[DFT-r2SCAN] Fe2MnSi (space group Fm-3m), neutral Fe vacancy: change of the net moment by a vacancy = 0.27 μB